DFT results

W3Mo2C2P3 in P3m1, no. 156, molybdenum-site tantalum (Ta_{Mo}) (site 2 of 2), 25% Ta doping; r2SCAN; lattice parameter a 3.094 Å; c-axis length 15.54 Å; average of the 6 shortest interatomic distances from the doping site 2.419 Å; volumetric strain based on volume per atom 0.941 %
D019 Fe3Ga in P63/mmc, no. 194, gallium-site aluminum (Al_{Ga}), 1 out of 6; PBEsol; lattice parameter a 5.096 Å; c-axis length 4.112 Å; average of the 12 shortest interatomic distances from the doping site 2.557 Å; volumetric strain based on volume per atom 0.109 %
GeSSe, 2D form, -1% in-plane biaxial strain; PBEsol; lattice parameter a 3.444 Å; thickness t measured between outermost atomic centres 2.938 Å
NbMoAl10 in R-3, no. 148, aluminum-site gallium (Ga_{Al}) (next to 9 Al and 3 Mo), 1 out of 40; PBE; lattice parameter a 5.006 Å; c-axis length 26.45 Å; average of the 12 shortest interatomic distances from the doping site 2.833 Å; volumetric strain based on volume per atom 0.082 %